We ran RPBE on the (111) surface plane of ThNiC₂ (Amm2) (remark: on the ThNi side of (111), nearest to Ni) and found that its DFT-RPBE N₂ dissociation barrier starting from the gas-phase molecule is 1.00 eV, its DFT-RPBE N₂ dissociation barrier relative to the adsorbed molecule is 1.50 eV, its E_TS for N₂ dissociation in RPBE is 1.00 eV and its RPBE energy of N₂ fragments coadsorbed on neighboring sites is -0.16 eV.
When NaInO2 (I41/amd) is calculated with r²SCAN, the formation energy is -1.82 eV/atom.
When ThZrIr₂Sb₂ (R3m) is calculated with HSE06, the theoretical VBM–CBM gap is 1.37 eV.
When the (001) surface plane of SrAuBi (P4/nmm) is calculated with r2SCAN+rVV10, the E_vac − E_F is 2.97 eV.
When Gd₂RuPd (P4/mmm) is calculated with r²SCAN, the formation energy is -0.58 eV/atom.
We ran our DFT code (r2SCAN) on GaSb:Be (N_Be = 10^20.53 cm⁻³, T_growth = 700 °C, anion share = 0.5) (remark: in holes, at the solubility limit) and found that its log10 of the doping limit in cm⁻³ is 20.39.
When MoS2: monolayer MoS2 with 2 C and 2 H added, and 2 S removed, structure 7c1d44 is calculated with our DFT code (PBEsol), the energy difference ΔE with respect to the starting configuration is -0.40 eV.
We ran HSE06 on caustic soda (Cmc2₁) and found that its theoretical VBM–CBM gap is 5.45 eV.
When ordered Cs₀.₅Li₀.₅H (P4/mmm) is calculated with r²SCAN, the volume per atom is 20.3 A^3/atom.
When WSe₂:Nb (N_Nb = 10^20.3 cm⁻³, T_growth = 1100 °C, anion share = 0.7) is calculated with our DFT code (r2SCAN) (remark: an upper limit), the log₁₀(compensating charge density/cm⁻³) is 12.
We ran r²SCAN on a neutral oxygen vacancy (VO) in Sr₂CoSbO₆ (P-1) (O-rich) and found that its formation energy E_f is 2.84 eV.
We ran r²SCAN on MgTiO₂ (P6₃/mmc) and found that its formation energy is -2.84 eV/atom.
We ran r2SCAN+rVV10 on the (111) surface plane of WTc₂Ga (Fm-3m) and found that its surface energy σ is 3.33 J m-2.
We ran our DFT code (PBEsol) on Si: silicon with 1 P added and 3 Si removed, in charge state +1, structure 5d671c and found that its energy difference ΔE with respect to the starting configuration is -1.30 eV.
When the (010) surface plane of Th₂Si₃Te (Ama2) is calculated with r2SCAN+rVV10, the E_vac − E_F is 5.00 eV.
When SnO:Na (N_Na = 10^19.55 cm⁻³, T_growth = 550 °C, anion share = 1) is calculated with VASP (PBEsol), the log₁₀ of the hole density in cm⁻³ is 19.59, the log₁₀(compensating charge density/cm⁻³) is 13.97, the log₁₀(solubility/cm⁻³) is 19.27 and the dopant supersaturation is 0.0663 eV.